Crystal	System	Theory	Density of states within about 0.4 eV of the Fermi level [states/eV per atom]
tetragonal ZrAl3	substitutional W on the Zr site, 12.5% W doping	GGA-PBE	0.307